crystal, case, functional, remark, mean differential reaction energy over the range from zero to this coverage [eV]
CoSi₂(111) with Si–Co–Si trilayer termination and 16.4 N atoms nm⁻² adsorbed on the initially clean surface, "reaction NH3(g) → N(surface) + 3/2 H2(g), simulation cell with a 1.10 nm² cross-section parallel to the surface", rev-vdW-DF2//r²SCAN+rVV10, "not checked against measurements; a rebuilt layer, which a real surface needn't reach; r2SCAN+rVV10's magnetism here may be an artefact", -0.40